With rev-vdW-DF2, we obtain for the band of the scissor of GeH2 bonded to Ge (mixed with the scissor of GeH2 bonded to Ge and Si; one mode per cell) at the reacting site after the step Ge2H6(g) → Ge2H5* + H* (at neighbouring atoms of two dimers in one row (bare Si and bare Si)) on clean Si(001)-(2×1) surface (2.4 nm² supercell) (remark: not checked against measurements; the product may have lower forms) an infrared intensity (per cell, field normal to the surface) of 2.1 km/mol.
With PBEsol, we obtain for the band of the bend of OH bonded to Hf (mixed with the torsion of OH bonded to Si; Hf-O stretch of OH bonded to Hf; one mode per cell) at the reacting site after the step Hf-O-H* + ZrCl4 → Hf-O-ZrCl3* + HCl (earlier: HfCl4 binds at O-H and loses Cl as HCl, then H2O replaces the grafted group's Cl with OH, releasing HCl (three times)) on α-cristobalite SiO2(101) with 4.9 single silanols per nm² (1.6 nm² cell) (remark: not checked against measurements; the product may have lower forms; rough, from few k-points) an infrared intensity (per cell, summed over both in-plane directions) of 76 km/mol.
With rev-vdW-DF2, we obtain for the band of the scissor of CH2 bonded to C and N (mixed with the antisymmetric deformation of CH3 bonded to C; the higher in wavenumber of 2 such; one mode per cell) at the reacting site after the step Hf(NEtMe)4 → Hf(NEtMe)3* + NEtMe* on bare beta-Si$_{3}$N$_{4}$ (0001) (1.5 nm² supercell) (remark: not checked against measurements; the product may have lower forms) an infrared intensity (per cell, field normal to the surface) of 1.6 km/mol.